Computed values

crystal  space group  system  method  remark  surface energy σ [J m-2]  experiment
CdPbO3  R-3, No. 148  (10-11) slab, film thickness 9.3 Å  DFT-LDA  doubtful: it includes the strain energy of another functional's geometry  1.28  -
Ta4CN3  P-6m2, No. 187  (11-20) slab, film thickness 5.9 Å  HSE06 hybrid DFT  doubtful: it includes the strain energy of another functional's geometry  3.29  -
TiTaC2  P-3m1, No. 164  (10-10) slab, film thickness 6.3 Å  SevenNet-l3i5 (machine-learned potential)  -  3.50  -
Ru4Ni  Immm, No. 71  (010) slab, film thickness 5.5 Å  HSE06 hybrid DFT  doubtful: it includes the strain energy of another functional's geometry  3.30  -
Y6GaSn2  P-62m  (10-10) surface, 14.2 Å film  HSE06 hybrid DFT  doubtful: it includes the strain energy of another functional's geometry  1.02  -
YScCSe  R3m, No. 160  (11-20) slab, film thickness 5.4 Å  PET-OMat-S (machine-learned potential)  -  1.25  -
ordered W0.625Mo0.375  R32, No. 155  (10-10) slab, film thickness 4.1 Å  MACE-MPA-0 (machine-learned potential)  -  2.96  -
Mn2Fe4Ni  R-3m, No. 166  (0001) slab, film thickness 13.9 Å  MACE-MPA-0 (machine-learned potential)  -  2.10  -
Mg5NiZn4  P4/mmm, No. 123  (110) slab, film thickness 9.0 Å  MS-PBEl  doubtful: it includes the strain energy of another functional's geometry  0.87  -
Sc6Sb5Se  C2/m, No. 12  (010) slab, film thickness 18.3 Å  r2SCAN meta-GGA  -  1.11  -
TaW6  R-3  (10-10) surface, 3.4 Å film  r2SCAN meta-GGA  -  3.59  -
TiNb4Mo5  P4/mmm, No. 123  (101) slab, film thickness 12.5 Å  DFT (PBEsol)  -  3.14  -
SrAuSn2  Cmcm, No. 63  (001) slab, film thickness 9.3 Å  BLYP  doubtful: it includes the strain energy of another functional's geometry  0.19  -
Rb2LiAlF6  P-3m1, No. 164  (11-20) slab, film thickness 5.9 Å  SevenNet-l3i5 (machine-learned potential)  -  0.24  -
Sc4Rh5In  P4/mmm, No. 123  (110) slab, film thickness 6.8 Å  r2SCAN meta-GGA  -  1.69  -
Fe5Ir  Cmmm  (100) surface, 4.0 Å film  PBEsol+SOC  -  2.67  -
KHgTlTe  F-43m, No. 216  (110) slab, film thickness 8.5 Å  DFT (PBEsol)  doubtful: the cells may differ in a second way, such as a distortion that only some of them made, so their differences needn't come from the stated change  0.20  -
U2N3  P-3m1  (10-11) surface, 8.3 Å film  r2SCAN meta-GGA  doubtful: it includes the strain energy of another functional's geometry  1.59  -
TiNi5Cu2  I4/mmm, No. 139  (100) slab, film thickness 9.0 Å  DFT-LDA  doubtful: it includes the strain energy of another functional's geometry  2.94  -
NiCu2  P-3m1, No. 164  (10-11) slab, film thickness 10.2 Å  HSE06 hybrid DFT  doubtful: it includes the strain energy of another functional's geometry  1.52  -
RbCoBiCl6  P312, No. 149  (11-20) slab, film thickness 10.0 Å  DFT (PBEsol)  -  0.15  -
LaIrAl2  Cmcm, No. 63  (110) slab, film thickness 7.8 Å  r2SCAN meta-GGA  -  1.50  -
NbCuAl  I4mm, No. 107  (100) slab, film thickness 4.3 Å  HSE06 hybrid DFT  doubtful: it includes the strain energy of another functional's geometry  2.15  -
AgCdGaTe3  Cm, No. 8  (010) slab, film thickness 4.4 Å  HISS+SOC  doubtful: it includes the strain energy of another functional's geometry  0.20  -
delta-chromium metal  -  (111) slab, film thickness 6.8 Å  DFT (PBEsol)  -  3.96  Cr (phase not stated): mean surface energy = 2.3 J/m² (at melting point)
Rb2CdF2Cl2  I4/mmm, No. 139  (100) slab, film thickness 4.6 Å  PET-MAD-S 1.6 (machine-learned potential)  -  0.31  -
SrPtZn  P4/nmm  (100) surface, 8.7 Å film  r2SCAN+SOC  -  0.91  -
SrZnBiSb  I4/mmm  (100) surface, 4.5 Å film  HSE06 hybrid DFT  doubtful: it includes the strain energy of another functional's geometry  0.41  -
La4In2O  I4/mmm, No. 139  (100) slab, film thickness 12.2 Å  MACE-MPA-0 (machine-learned potential)  -  0.69  -
Nb3V4Sn2  P-3m1  (11-20) surface, 6.7 Å film  r2SCAN meta-GGA  -  2.06  -
Y4SiSe3  I4/mmm, No. 139  (100) slab, film thickness 5.7 Å  DFT (PBEsol)  -  0.69  -
NbZnGa  P4/nmm, No. 129  (100) slab, film thickness 3.7 Å  r2SCAN meta-GGA  -  1.87  -